Simulation summary

Formula; Space group; Theory; Result
triclinic Ba10Bi9LaO30; P-1, no. 2; r2SCAN; "Bi 6s orbital occupancy per atom 1.3; occupied Bi 6s band center relative to the valence band maximum -9.02 eV; Bi 6p orbital occupancy per atom 1.2; occupied Bi 6p band center relative to the valence band maximum -4.67 eV; O 2p orbital occupancy per atom 5.1; occupied O 2p band center relative to the valence band maximum -2.75 eV"
BaCa2Ga2Al3; P63/mmc; r2SCAN; "Al 3p orbital occupancy per atom 2.5; occupied Al 3p band center relative to the Fermi level -3.04 eV"
monoclinic C12H7FeNO3S3; P2_1, no. 4; r2SCAN+rVV10; "N 2p orbital occupancy per atom 3.4; occupied N 2p band center relative to the valence band maximum -6.00 eV; H 1s orbital occupancy per atom 0.6; occupied H 1s band center relative to the valence band maximum -6.39 eV; Fe 3d orbital occupancy per atom 6.8; occupied Fe 3d band center relative to the valence band maximum -2.85 eV"
TaWIr6; P4/mmm; r2SCAN; "Ta 5d orbital occupancy per atom 3.9; occupied Ta 5d band center relative to the Fermi level -4.21 eV; W 5d orbital occupancy per atom 4.8; occupied W 5d band center relative to the Fermi level -4.34 eV; Ir 5d orbital occupancy per atom 7.9; occupied Ir 5d band center relative to the Fermi level -4.04 eV"
C16H14Cu2I2N4S2; P21/c; r2SCAN+rVV10; "Cu 3d orbital occupancy per atom 9.8; occupied Cu 3d band center relative to the valence band maximum -1.31 eV; C 2p orbital occupancy per atom 2.6; occupied C 2p band center relative to the valence band maximum -6.19 eV; N 2p orbital occupancy per atom 3.3; occupied N 2p band center relative to the valence band maximum -5.35 eV"
trigonal BaMnO6Pt; P312, no. 149; r2SCAN; "O 2p orbital occupancy per atom 4.9; occupied O 2p band center relative to the valence band maximum -3.01 eV"
rhombohedral Bi2PSn4; R-3m, no. 166; r2SCAN+rVV10; "Sn 5s orbital occupancy per atom 1.6; occupied Sn 5s band center relative to the Fermi level -6.63 eV; Sn 5p orbital occupancy per atom 2.2; occupied Sn 5p band center relative to the Fermi level -3.36 eV; Bi 6s orbital occupancy per atom 1.7; occupied Bi 6s band center relative to the Fermi level -10.83 eV"
orthorhombic AgSn3Sr4; Pmm2, no. 25; r2SCAN; "Ag 4d orbital occupancy per atom 9.9; occupied Ag 4d band center relative to the Fermi level -4.80 eV; Sn 5s orbital occupancy per atom 1.7; occupied Sn 5s band center relative to the Fermi level -7.16 eV; Sn 5p orbital occupancy per atom 3.7; occupied Sn 5p band center relative to the Fermi level -1.79 eV"
TiVZn6; P-6m2; r2SCAN; "Ti 3d orbital occupancy per atom 3.5; occupied Ti 3d band center relative to the Fermi level -1.45 eV; V 3d orbital occupancy per atom 4.3; occupied V 3d band center relative to the Fermi level -1.36 eV; Zn 3d orbital occupancy per atom 10; occupied Zn 3d band center relative to the Fermi level -7.51 eV"
tetragonal CeFN; P4/nmm, no. 129; r2SCAN; "Ce 5d orbital occupancy per atom 1.6; occupied Ce 5d band center relative to the valence band maximum -3.34 eV; Ce 4f orbital occupancy per atom 0.9; occupied Ce 4f band center relative to the valence band maximum -1.11 eV; N 2p orbital occupancy per atom 3.7; occupied N 2p band center relative to the valence band maximum -1.52 eV"
hexagonal Ba2CuNiP2; P-6m2, no. 187; r2SCAN; "P 3p orbital occupancy per atom 4.5; occupied P 3p band center relative to the Fermi level -2.66 eV"
tetragonal Mg2Ru5Si2Sn; P4/mbm, no. 127; r2SCAN; "Ru 4d orbital occupancy per atom 7.7; occupied Ru 4d band center relative to the Fermi level -2.19 eV; Sn 5s orbital occupancy per atom 1.2; occupied Sn 5s band center relative to the Fermi level -8.29 eV; Sn 5p orbital occupancy per atom 2.7; occupied Sn 5p band center relative to the Fermi level -3.68 eV"
tetragonal SbTe3; P4/mmm, no. 123; r2SCAN+rVV10; "Te 5p orbital occupancy per atom 4.0; occupied Te 5p band center relative to the Fermi level -3.54 eV"
BaPbSn2Te4; P2/m; r2SCAN+rVV10; "Ba 5p orbital occupancy per atom 6.0; occupied Ba 5p band center relative to the valence band maximum -13.30 eV; Pb 6s orbital occupancy per atom 1.9; occupied Pb 6s band center relative to the valence band maximum -7.88 eV; Pb 6p orbital occupancy per atom 1.8; Sn 5s orbital occupancy per atom 1.9"
Am2BN2I; P21/m; r2SCAN; "N 2p orbital occupancy per atom 4.0; occupied N 2p band center relative to the valence band maximum -4.98 eV; I 5p orbital occupancy per atom 5.1; occupied I 5p band center relative to the valence band maximum -4.97 eV"
monoclinic InIr2Y2; C2/c, no. 15; r2SCAN; "Y 4d orbital occupancy per atom 2.0; occupied Y 4d band center relative to the Fermi level -2.70 eV; Ir 5d orbital occupancy per atom 8.1; occupied Ir 5d band center relative to the Fermi level -2.82 eV; In 5s orbital occupancy per atom 1.2; occupied In 5s band center relative to the Fermi level -6.40 eV"
rhombohedral Ca3MoO6; R-3, no. 148; r2SCAN; "Mo 4d orbital occupancy per atom 3.3; occupied Mo 4d band center relative to the valence band maximum -3.81 eV; O 2p orbital occupancy per atom 5.1; occupied O 2p band center relative to the valence band maximum -1.63 eV"
monoclinic Cu4La3Pt2; C2/m, no. 12; r2SCAN; "La 5d orbital occupancy per atom 2.2; occupied La 5d band center relative to the Fermi level -2.69 eV; La 4f orbital occupancy per atom 0.2; occupied La 4f band center relative to the Fermi level -2.35 eV; Pt 5d orbital occupancy per atom 9.1; occupied Pt 5d band center relative to the Fermi level -3.41 eV"
rhombohedral C3Pt2Ti5; R-3m, no. 166; r2SCAN; "Ti 3d orbital occupancy per atom 2.8; occupied Ti 3d band center relative to the Fermi level -2.86 eV; Pt 5d orbital occupancy per atom 9.0; occupied Pt 5d band center relative to the Fermi level -3.77 eV; C 2p orbital occupancy per atom 3.4; occupied C 2p band center relative to the Fermi level -3.48 eV"
C14H5AsO5S2W; P-1; r2SCAN+rVV10; "S 3p orbital occupancy per atom 3.7; occupied S 3p band center relative to the valence band maximum -4.14 eV"
monoclinic Ba12P2Sb5; C2/m, no. 12; r2SCAN+rVV10; "P 3p orbital occupancy per atom 5.0; occupied P 3p band center relative to the Fermi level -2.17 eV"
orthorhombic EuMnO3; Pnma, no. 62; r2SCAN+U; "Eu 5d orbital occupancy per atom 1.0; occupied Eu 5d band center relative to the Fermi level -4.27 eV; Eu 4f orbital occupancy per atom 6.4; occupied Eu 4f band center relative to the Fermi level -0.96 eV; Mn 3d orbital occupancy per atom 4.9; occupied Mn 3d band center relative to the Fermi level -4.54 eV"
trigonal CoCuSb2; P-3m1, no. 164; r2SCAN; "Co 3d orbital occupancy per atom 8.1; occupied Co 3d band center relative to the Fermi level -1.65 eV; Cu 3d orbital occupancy per atom 9.7; occupied Cu 3d band center relative to the Fermi level -3.44 eV; Sb 5s orbital occupancy per atom 1.7; occupied Sb 5s band center relative to the Fermi level -9.75 eV"
rhombohedral I2NaTl; R-3m, no. 166; r2SCAN+rVV10; "Tl 6s orbital occupancy per atom 2.0; occupied Tl 6s band center relative to the valence band maximum -4.21 eV; Tl 6p orbital occupancy per atom 0.9; I 5p orbital occupancy per atom 5.5; occupied I 5p band center relative to the valence band maximum -1.72 eV"
LaIrPdGa2; P4/nmm; r2SCAN; "Pd 4d orbital occupancy per atom 9.3; occupied Pd 4d band center relative to the Fermi level -3.43 eV; Ga 4s orbital occupancy per atom 1.2; occupied Ga 4s band center relative to the Fermi level -6.83 eV; Ga 4p orbital occupancy per atom 2.0; occupied Ga 4p band center relative to the Fermi level -3.05 eV"
tetragonal Bi5La4Y; I4/m, no. 87; r2SCAN+rVV10; "Bi 6p orbital occupancy per atom 3.8; occupied Bi 6p band center relative to the Fermi level -1.80 eV"
Ag2AuSb; I4/mmm; r2SCAN; "Ag 4d orbital occupancy per atom 9.9; occupied Ag 4d band center relative to the Fermi level -4.93 eV; Au 5d orbital occupancy per atom 9.7; occupied Au 5d band center relative to the Fermi level -4.67 eV; Sb 5s orbital occupancy per atom 1.8; occupied Sb 5s band center relative to the Fermi level -9.51 eV"
tetragonal N2Sc7Sn3; I4/mmm, no. 139; r2SCAN; "N 2p orbital occupancy per atom 4.2; occupied N 2p band center relative to the Fermi level -4.71 eV"
SrCeInCl6; P-31c; r2SCAN+U; "Ce 5d orbital occupancy per atom 1.5; Ce 4f orbital occupancy per atom 1.2; occupied Ce 4f band center relative to the valence band maximum -0.22 eV; In 5s orbital occupancy per atom 2.0; occupied In 5s band center relative to the valence band maximum -2.36 eV; In 5p orbital occupancy per atom 0.6"
tetragonal Cu4MgZr3; I4/mmm, no. 139; r2SCAN; "Zr 4d orbital occupancy per atom 3.4; occupied Zr 4d band center relative to the Fermi level -1.95 eV; Cu 3d orbital occupancy per atom 9.7; occupied Cu 3d band center relative to the Fermi level -3.30 eV"
triclinic BrCoO4Tc; P-1, no. 2; r2SCAN+U+rVV10; "Br 4p orbital occupancy per atom 5.5; occupied Br 4p band center relative to the valence band maximum -1.66 eV"
monoclinic Ni3Pt4Ti2; C2/m, no. 12; r2SCAN; "Ti 3d orbital occupancy per atom 2.8; occupied Ti 3d band center relative to the Fermi level -2.70 eV; Ni 3d orbital occupancy per atom 8.8; occupied Ni 3d band center relative to the Fermi level -1.74 eV; Pt 5d orbital occupancy per atom 8.9; occupied Pt 5d band center relative to the Fermi level -3.98 eV"